With PBEsol on r2SCAN geometries, we obtain for amorphous MoN with one added La atom (inserted into the largest voids, then relaxed, average over sites) (remark: the same calculation in r2SCAN missed its lab check; a learned potential made the glass; some hops end in hardly any well; single hops understate the barrier to diffusion) a barrier of the easiest single hop of 2.60 eV.
Calculations on amorphous Ir₄₅Ta₅₅ with one added K atom (inserted into the largest voids, then relaxed, average over sites) with DFT-r2SCAN (remark: this method missed its lab check; a learned potential made the glass; single hops understate the barrier to diffusion) yield a barrier of the easiest single hop of 2.33 eV.
With PBEsol on r2SCAN geometries, we obtain for amorphous Mo₂C with one added Li atom (inserted into the largest voids, then relaxed, average over sites) (remark: the same calculation in r2SCAN missed its lab check; a learned potential made the glass; single hops understate the barrier to diffusion) a barrier of the easiest single hop of 1.36 eV and a solution energy at the easiest hop's saddle (against bulk Li) of 1.88 eV.
Calculations on amorphous MoN with one added Au atom (inserted into the largest voids, then relaxed, average over sites) with RPBE on r2SCAN geometries (remark: the same calculation in r2SCAN missed its lab check; a learned potential made the glass; other atoms move most in some hops; single hops understate the barrier to diffusion) yield a barrier of the easiest single hop of 1.76 eV and a solution energy at the easiest hop's saddle (against bulk Au) of 3.69 eV.